Simulation summary

formula & space group & case & functional & result \\
\hline
pyrite-type NiAs$_2$ & Pa$\bar{3}$ & - & LDA & mean density of states in a window of roughly ±0.4 eV centred on E$_F$ 0.307 states/eV per atom \\
Co2Cu & P2/m & (001) surface, 6.2 Å film & PET-OMat-S (machine-learned potential) & surface energy σ 1.69 J/m2 \\